Task: estimate the HSE06 on r2SCAN geometries result for an In atom (neighbours O at 2.10, 2.12, 2.20 and 2.33 Å; nearest metal Zn at 3.15 Å; 2.35 Å from the defect) with the most spin in its sphere at an O vacancy holding one H (charge 0; as H on metal; the missing O was bonded to 1 In, 1 Ga and 1 Zn; nearest metals Ga at 1.9 Å, Zn at 2.3 Å, In at 2.3 Å, Zn at 2.7 Å and In at 3.2 Å) in amorphous InGaZnO4 of low density (5.24 g/cm³) (remark: not checked against measurements; a learned potential made the glass; it may ionize in a larger cell; this method's Ga and In couplings were 30 to 70% too small in two measured radicals; the isotropic part lacks core polarization; this form is never the stable one in HSE06).
Answer: ¹¹⁵In isotropic hyperfine coupling constant 7227 MHz, weakest principal hyperfine coupling to the indium-115 nucleus 7137 MHz, middle eigenvalue of the In-115 hyperfine matrix (ordered by magnitude) 7147 MHz and ¹¹⁵In A-tensor principal value (largest by absolute value) 7398 MHz